Computed values

formula  case  method  remark  quadrupole coupling C_Q of ¹⁷O [MHz]  field-gradient asymmetry η
amorphous InGaZnO4 (cooled at 270 K/ps)  O atom (bonded to 1 In and 3 Zn; 2.57 Å from the defect) at an O vacancy (charge 0; the missing O was bonded to 2 In and 1 Zn; nearest metals Zn at 1.7 Å, In at 1.9 Å, In at 2.4 Å, Zn at 2.9 Å and Zn at 3.1 Å)  DFT-r2SCAN  such values missed their lab check; a learned potential made the glass  -2.66  0.79